DFT results

HfN on GaN(10-10)
functional: r2SCAN with HSE06 band edges
remark: this method failed its lab check
electron Schottky barrier: 0.13 eV
hole Schottky barrier: 3.02 eV

Ru(0001) on TiSi2(010) (C54 structure)
functional: r2SCAN+rVV10
interfacial distance: 1.80 Å